{"compound": "monoclinic PtSeS", "space_group": "P2/m", "method": "HSE06+D3", "ΔH_mix relative to PtS2 (R-3m) and PtSe2 (R-3m) [meV atom⁻¹]": 5.158}